{"formula": "tetragonal Zn4Cd2SnO8", "sg": "I4/mmm, no. 139", "xc": "DFT-r2SCAN", "conduction-band effective mass [mₑ]": 0.20}
{"formula": "Fr6H2BrF3", "sg": "Cm", "xc": "DFT-r2SCAN", "conduction-band effective mass [mₑ]": 0.42}
{"formula": "monoclinic Hf4Pt2NiPdGe4", "sg": "Cm, no. 8", "xc": "DFT-r2SCAN", "remark": "doubtful", "conduction-band effective mass [mₑ]": 1.06}
{"formula": "Li2Al2SeS3", "sg": "C2", "xc": "DFT-r2SCAN", "conduction-band effective mass [mₑ]": 0.42}
{"formula": "triclinic B4TeSe3S4", "sg": "P1, no. 1", "xc": "DFT-r2SCAN", "remark": "doubtful", "conduction-band effective mass [mₑ]": 2.01}
{"formula": "triclinic MgGa2S2Te2", "sg": "P1, no. 1", "xc": "DFT-PBEsol", "conduction-band effective mass [mₑ]": 0.20}
{"formula": "HgS", "sg": "Pnma", "xc": "mTASK", "conduction-band effective mass [mₑ]": 0.36, "observed": "HgS (sphalerite, F-43m): electron mass 0.045 m_e"}
{"formula": "orthorhombic Ge2SSe", "sg": "Pmc2_1, no. 26", "xc": "SCAN", "conduction-band effective mass [mₑ]": 0.24}
{"formula": "tetragonal BeCu2Cl4", "sg": "I-42m, no. 121", "xc": "M06-SX", "conduction-band effective mass [mₑ]": 0.36}
{"formula": "orthorhombic Ba2Y2AgAuTe6", "sg": "Amm2, no. 38", "xc": "rMS-RPBEl", "conduction-band effective mass [mₑ]": 0.68}
{"formula": "monoclinic Pb4SSeTe2", "sg": "C2/m, no. 12", "xc": "DFT-PBEsol", "remark": "doubtful", "conduction-band effective mass [mₑ]": 0.12}
{"formula": "tetragonal Ba2Sr2Se3Te", "sg": "I4/mmm, no. 139", "xc": "GLLB-SC", "conduction-band effective mass [mₑ]": 0.41}